HfNb2AlC2 (P63/mmc), Cr substituting for Nb, 8.33% Cr
functional: DFT (PBEsol)
DOS within ~0.4 eV of EF: 0.341 states/eV per atom
electron spin polarization in an energy window around EF: 8.07 %
total spin moment ms of the cell: 1.579 μ_B
maximum local spin moment: 1.263 μ_B

Sc4Co (I4/m), (101) surface, 11.9 Å film
functional: DFT-LDA
remark: doubtful: it includes the strain energy of another functional's geometry
E_surf: 1.71 J m-2

Ga12FeY4 (Im-3m), neutral native Y interstitial (Y_i), supercell of 34 atoms
functional: r2SCAN meta-GGA
maximum host-atom displacement: 3.012 Å

Nb10C7 (C2/m), (110) surface, 9.7 Å film
functional: DFT (PBEsol)
average nearest-neighbor distance: 2.087 Å
separation of the film's two opposite outermost atomic planes: 8.990 Å
shortest interatomic contact: 1.988 Å

BiSnSc4N2 (P-6m2), (11-20)-oriented surface, 8.3-Å-thick slab
functional: r2SCAN+D3(BJ)
DOS within ~0.2 eV of EF: 0.636 states/eV per atom

Sr3GeO (Pnma), (100) surface, 14.2 Å film
functional: HSE06 hybrid DFT
average nearest-neighbor distance: 2.645 Å
separation of the film's two opposite outermost atomic planes: 13.29 Å
shortest interatomic contact: 2.440 Å

AlYMgGe2 (P3m1), (11-20)-oriented surface, 8.5-Å-thick slab
functional: HISS
computed Eg: 0.57 eV

Cu3Co (C2/m), (010)-oriented surface, 3.7-Å-thick slab
functional: HISS
remark: doubtful: it includes the strain energy of another functional's geometry
E_surf: 1.28 J m-2

RuBaSbO6 (P312), neutral native Ba interstitial (Ba_i), 27-atom simulation cell, with respect to the elemental phases
functional: HSE06 hybrid DFT
remark: doubtful: it includes the strain energy of another functional's geometry
energy of formation: -3.97 eV

ZnNaKO2 (C2/c), (001)-oriented surface, 8.9-Å-thick slab
functional: r2SCAN+D4
computed minimum direct energy gap: 2.170 eV

BaAs3 (P21/c), (010) surface, 15.7 Å film
functional: DFT (PBEsol)
E_vac − EF: 3.90 eV

copper(II) sulfate (CuSO4) (P21/m), two-dimensional structure, 1L
functional: rVV10
remark: not the ground state
electron affinity (EA): 6.90 eV

Pd2AgZn (Fm-3m), neutral Pd-on-Ag antisite, 32-atom cell
functional: r2SCAN meta-GGA
mean outward relaxation of the nearest neighbours around the defect: -0.008 Å
maximum host-atom displacement: 0.033 Å

Ni3CoZr4 (Pmm2)
functional: r2SCAN+SOC
DOS within ~0.4 eV of EF: 0.718 states/eV per atom

Ti5Ir6Zn (Immm), (001) surface, 6.2 Å film
functional: optPBE-vdW
DOS within ~0.2 eV of EF: 0.948 states/eV per atom

V8Cr (I4/mmm), (100) surface, 8.8 Å film
functional: HSE06 hybrid DFT
DOS within ~0.2 eV of EF: 0.718 states/eV per atom

AuPt2CaO6 (C2/m), C substitutional on O (CO) (3-fold site), 1/18 substitution
functional: r2SCAN meta-GGA
DOS within ~0.4 eV of EF: 0.275 states/eV per atom

CaHfIr (P4/nmm)
functional: PET-OMat-S (machine-learned potential)
remark: without LO-TO splitting
ω_max(Γ): 180 cm⁻¹

NbRb2O3F, slab cut parallel to the (100) plane, thickness ≈ 10 Å, K substituted for the outermost Rb
functional: HSEsol
computed minimum direct energy gap: 2.724 eV

SnRb2As2 (Ibam), Te substitutional on As (TeAs), 1/12 substitution
functional: DD-RSH-CAM
computed largest spacing between adjacent energy levels near the Fermi level: 0.852 eV
computed highest occupied to lowest unoccupied eigenvalue gap: 0.762 eV
total spin moment ms of the cell: 1 μ_B
maximum local spin moment: 0.143 μ_B

Ir4NbY2Si3 (P-4m2), Al substitutional on Si (AlSi) (5-fold site), 1/12 substitution
functional: HISS
DOS within ~0.4 eV of EF: 0.412 states/eV per atom

RhTa (P21/m), Nb substitutional on Ta (NbTa), 1/16 substitution
functional: DFT (PBEsol)
DOS within ~0.4 eV of EF: 0.746 states/eV per atom

TiSr2O3F2 (P4/nmm), (100)-oriented surface, 9.4-Å-thick slab
functional: HSE12s
remark: doubtful: it includes the strain energy of another functional's geometry
E_surf: 0.71 J m-2

Ga2Pt2ScSr (P-3m1), (10-10)-oriented surface, 11.4-Å-thick slab
functional: r2SCAN meta-GGA
E_vac − EF: 4.14 eV